At the r2SCAN level, tantalum substituted on a Ti site at the CSL interface between C54-type TiSi₂(001) and Si-terminated 3C-SiC(111) (one solute in every 0.59 nm², 3:7 surface cells coincident, 10.7° twist, SiC lattice strained by 1.6% and 1%, axes ordered from a (shortest) to c (longest)) (remark: not checked against measurements; an idealized interface, with no sites tried inside the SiC) shows a free-surface segregation energy (substitutional, bulk TiSi₂ reference, solute on the TiSi₂ fracture face, negative = binding) of 0.17 eV.